First-principles data

Within phonons alone in r2SCAN, at 300 K, ScCo2B2 (I4/mmm) is found to have an electron mean free path λ at room temperature (r2SCAN) of 9.1 nm.

Within r2SCAN+rVV10, AgB4Li2Sc (No. 187) is found to have an atomic volume of 11.1 Å^3/atom.

Hg2O4W (No. 15) was studied in r2SCAN+rVV10, where its CBM effective mass equals 0.60 mₑ.

Al5IrLaNi (No. 44) was studied in phonons alone in r2SCAN, at 300 K, where its electron mean free path λ at room temperature (r2SCAN) equals 11.6 nm.

Na3BaHg2 (P6/mmm) was studied in r2SCAN, where its solar absorptance αs (flat surface) equals 26 %, its plasmonic figure of merit −ε′/ε″ at 555 nm equals 0.90, its reflectance (555 nm) equals 67 %, its visible light transmittance of a film 10 nm thick equals 46 %, its polarization-dependent reflectance difference (555 nm) equals 26 points and its intermediate-to-maximum principal plasma frequency ratio equals 1.

Within r2SCAN, AsTi (No. 194) is found to have an electrical resistivity at 300 K of 36.6 uOhm cm.

LiPt3Sn2 (No. 191) was studied in r2SCAN, where its electrical resistivity at 300 K equals 9.2 uOhm cm.

Within r2SCAN, CaNi2Zn3 (No. 191) is found to have a ρ(300 K) for 8 nm × 8 nm wire from r2SCAN of 13.2 uOhm cm.

Within HSE06, LiAlGeSe4 (I-4) is found to have a calculated smallest direct band-gap energy Eg,dir of 2.01 eV.

Al2CuTi (No. 123) was studied in r2SCAN, where its calculated bandgap equals 0.00 eV.

As4Ir4Na3 (No. 217) was studied in r2SCAN, where its electrical resistivity at 300 K equals 54.8 uOhm cm.

I2PZr2 (No. 164) was studied in isotropic Eliashberg theory in PBEsol, where its isotropic Eliashberg Tc equals 0.0 K.